Computed values

Nb₂N (diniobium nitride) [P3̄1m], Ni solute, Δμ_i ≤ 0 and vacancy E_f ≥ 0 as the only bounds on the rich limits, no limits from other compounds / optB86b-vdW on r2SCAN geometries (remark: the same calculation in r2SCAN missed its lab check) / activation energy for Nb-vacancy-mediated diffusion at equilibrium under Nb-rich conditions, referenced to the most stable site 5.62 eV / equilibrium activation energy for diffusion by the Nb vacancy mechanism, relative to its most stable site (N-rich limit) 4.01 eV